First-principles data

formula & symmetry & functional & states at Fermi level with spin-orbit coupling [per eV per atom] \\
\hline
BaPd4SnAs2 & P4/mmm & r2SCAN & 0.48 \\